Simulation summary

Q: What does DFT (PBE) give for the (100) face of PbSbO<sub>2</sub>Cl (Cmcm) (11.4 Å thick film)?
A: The ⟨d<sub>NN</sub>⟩ is 2.311 Å, the extent of the slab's atomic coordinates along the surface normal is 11.96 Å and the shortest interatomic distance d<sub>min</sub> is 1.981 Å.

Task: estimate the DFT (PBE) result for the (100) surface of FeNiB2 (Pmn21) (7.7 Å film) (remark: doubtful).
Answer: ⟨d<sub>NN</sub>⟩ 1.936 Å, extent of the slab's atomic coordinates along the surface normal 6.182 Å and shortest interatomic distance d<sub>min</sub> 1.789 Å

Q: What does DFT (PBEsol) give for a (10-10) thin film of CdSe (cadmium selenide) (ca. 15 Å thick, outermost selenium exchanged for sulfur)?
A: The ⟨d<sub>NN</sub>⟩ is 2.559 Å, the distance between the outermost atomic planes is 12.55 Å and the separation between a replacement atom and the closest atom in the rest of the thin film is 2.413 Å.

Q: What does DFT (PBEsol) give for the (001) face of alpha-ZnP<sub>2</sub> (18.4 Å thick film)?
A: The ⟨d<sub>NN</sub>⟩ is 2.224 Å, the extent of the slab's atomic coordinates along the surface normal is 16.58 Å and the shortest interatomic distance d<sub>min</sub> is 2.171 Å.

Q: What does DFT (PBEsol) give for the (100) face of NiB (nickel boride) (Cmcm) (4.3 Å thick film)?
A: The ⟨d<sub>NN</sub>⟩ is 1.912 Å, the extent of the slab's atomic coordinates along the surface normal is 2.859 Å and the shortest interatomic distance d<sub>min</sub> is 1.732 Å.

Task: estimate the DFT (PBEsol) result for the (010) face of ordered In<sub>0.25</sub>Ga<sub>0.5</sub>Al<sub>0.25</sub>P (Cm) (5.9 Å thick film).
Answer: ⟨d<sub>NN</sub>⟩ 2.353 Å, extent of the slab's atomic coordinates along the surface normal 4.484 Å and shortest interatomic distance d<sub>min</sub> 2.297 Å

Q: What does DFT (PBEsol) give for the (11-20) surface of SrCu2Ga (R-3m) (4.2 Å film)?
A: The ⟨d<sub>NN</sub>⟩ is 2.580 Å, the extent of the slab's atomic coordinates along the surface normal is 2.157 Å and the shortest interatomic distance d<sub>min</sub> is 2.426 Å.

Task: estimate the DFT (PBEsol) result for the (010) face of ZrP<sub>2</sub> (zirconium phosphide) (Pnma) (7.0 Å thick film).
Answer: ⟨d<sub>NN</sub>⟩ 2.437 Å, extent of the slab's atomic coordinates along the surface normal 5.504 Å and shortest interatomic distance d<sub>min</sub> 2.273 Å